First-principles data

| crystal | case | functional | result |
|---|---|---|---|
| Sn(CH3O)3(CH3) + CH3OH → Sn(CH3O)4 + CH4 (gas-phase protonolysis) | - | ωB97X-D3(BJ) | Sn-O distance (new bond in the first product) 1.94 Å; Sn-O Mayer bond order (new bond in the first product) 0.92; Hirshfeld charge on the Sn in the first product 0.80 e; H-C distance (new bond in the second product) 1.10 Å; H-C Mayer bond order (new bond in the second product) 1.00 |
| first intermediate in the aqueous cleavage of the Sn-O bond of SnF3-OSi(OH)3 (a cluster model of a silicate of Sn) by HCl | 3 further explicit waters, etchant at 1 mol/L, its parts already together, a path on which the metal first binds the new group; at this point: with the bond whole and a new group other than water on the metal | B3LYP-D4/C-PCM | Sn-O distance (bond to the leaving group) 2.016 Å; Sn-Cl distance (new bond) 2.397 Å; angle between the new bond and the bond to the leaving group 94 degrees |
| the third transition state in the aqueous cleavage of the Sn-O bond of SnF3-OSi(OH)3 (a cluster model of a silicate of Sn) by HF with H3O⁺ | 3 further explicit waters, etchant at 1 mol/L, its parts already together, a path on which the metal first binds the new group; at this point: Sn-O breaks | B3LYP-D4/C-PCM | Sn-O distance (bond to the leaving group) 2.821 Å; magnitude of the imaginary frequency 66 cm-1 |
| the first intermediate in the aqueous cleavage of the Sn-O bond of SnF3-OSi(OH)3 (a cluster model of a silicate of Sn) by H2O2 (keeping its O-O bond) | 3 further explicit waters, etchant at 1 mol/L, a path on which the metal first binds the new group; at this point: with the bond whole and a new group other than water on the metal | B3LYP-D4/C-PCM | Sn-O distance (bond to the leaving group) 1.995 Å |